Calculated properties

Calculations on Pt(MeCp)Me3 adsorbed on a free monolayer of WSe2 (coverage 0.66 per nm², intact) with r2SCAN+rVV10 (remark: not checked against measurements) yield an adsorption energy (negative if bound) of -0.56 eV.
Calculations on PH3 on the clean rutile GeO2(110) surface (coverage 0.93 per nm², intact) with rev-vdW-DF2//r2SCAN+rVV10 (remark: not checked against measurements; depends on the slab's thickness) yield an adsorption energy (negative if bound) of -1.03 eV.
Calculations on hexafluoroacetylacetone (enol) adsorbed on amorphous HfO2 with 6.7 F per nm² (coverage 0.84 per nm², intact) with RPBE-D3//r2SCAN+rVV10 (remark: not checked against measurements; one small patch, and a learned potential made the glass; the surface is metastable, as it has a lower form; a bond of the surface opens) yield an adsorption energy (negative if bound) of -0.46 eV.
With rev-vdW-DF2, we obtain for atomic F adsorbed on Rh(111) precovered with 11.9 Zn per nm² (1.01 nm² cell) (remark: this method missed its lab check on clean surfaces; the surface itself rearranges; the layer rearranges into a higher form than its reference, and a lower one may exist) an adsorption energy (negative if bound) of -4.66 eV and a change in adsorption energy from the clean surface (positive if weaker) of -0.89 eV.